| compound | space group | method | result |
|---|---|---|---|
| Ni$_{16}$Ge$_{15}$Te | #38 | r²SCAN | net moment 0.00 μB per atom |
| Cu16Ta9Nb6WO48 | C2 | r²SCAN | shear modulus 28 GPa; Young's modulus 74 GPa |